DFT results

Compound; Case; Method; Remark; ΔΔE_ads vs. clean surface (positive = weaker binding) [eV]
AlH(CH3) adsorbed on Al-terminated RuAl(100) precovered with 3.1 (Cp) per nm²; surface cell area 1.61 nm²; optB88-vdW//rev-vdW-DF2; "the same calculation in rev-vdW-DF2 missed its lab check on clean surfaces; the clean surface's cell may differ in width"; 0.04
Mo(PhMe)2 adsorbed on Mo(110) precovered with 9.1 O per nm²; surface cell area 1.75 nm²; RPBE//rev-vdW-DF2; "the same calculation in rev-vdW-DF2 missed its lab check on clean surfaces; includes a transfer of charge that depends on the cell, and is probably overstated; it binds differently on the clean surface"; -0.47
Ir(CH2CHCH2)(CO)3* on CO-precovered Ir(111), 5.6 CO nm⁻²; surface cell area 1.61 nm²; RPBE//rev-vdW-DF2; "the same calculation in rev-vdW-DF2 missed its lab check on clean surfaces; a bond is so stretched that an adsorbate may be little more than its pieces; a ligand is bound by another atom than usual; an adsorbed state may be short-lived; it may split as it lands"; 1.31
CH2OH adsorbed on Ru(10-15) precovered with 1.2 dmbd per nm²; 1.69 nm² cell, dmbd: 2,3-dimethylbutadiene; rev-vdW-DF2; "this method missed its lab check on clean surfaces; the clean surface's cell may differ in width"; 0.01
Ni(CO)4 adsorbed on Ni/Si-terminated NiSi(111) precovered with 6.9 CO per nm²; 1.16 nm² cell; rev-vdW-DF2; "this method missed its lab check on clean surfaces; the surface itself rearranges; an adsorbed state may be short-lived; it binds differently on the clean surface"; 0.72
Rh(EtCp)(cod) adsorbed on Rh(211) precovered with 7.9 NH per nm²; 1.78 nm² cell, cod: 1,5-cyclooctadiene; r2SCAN+rVV10//rev-vdW-DF2; "the same calculation in rev-vdW-DF2 missed its lab check on clean surfaces; an adsorbate's ring lies on the surface, and has nearly left its metal; an adsorbed state may be short-lived; the slab's lower magnetic state isn't used; it binds differently on the clean surface"; 2.64
atomic H adsorbed on Al-terminated θ-CuAl2(001) precovered with 2.2 hfac per nm²; 1.83 nm² cell, hfac: hexafluoroacetylacetonate; optB88-vdW//rev-vdW-DF2; "the same calculation in rev-vdW-DF2 missed its lab check on clean surfaces; the layer rearranges into a lower form than its reference; the search may have missed a lower arrangement of the layer; the clean surface's cell may differ in width"; -0.04
TaF5 adsorbed on the Si-terminated TaSi2(10-12) surface pre-covered by 7.9 Cl nm⁻²; surface cell area 1.53 nm²; r2SCAN+rVV10//rev-vdW-DF2; "the same calculation in rev-vdW-DF2 missed its lab check on clean surfaces; the surface itself rearranges; the layer rearranges into a lower form than its reference; may include a further rebuilding of the surface; it binds differently on the clean surface"; 0.33